{"compound": "trigonal S1 Zn1", "space_group": "P3m1", "system": "biaxially strained by -0.5% in the (10-10) plane", "method": "hybrid DFT (HSE06)", "lowest zone-center optical phonon frequency (negative if imaginary) [cm^-1]": 33.44}
{"compound": "Cu2CdSnSTe3", "space_group": "Cm", "system": "at 1.5 GPa", "method": "DFT (r2SCAN)", "lowest zone-center optical phonon frequency (negative if imaginary) [cm^-1]": 45.04}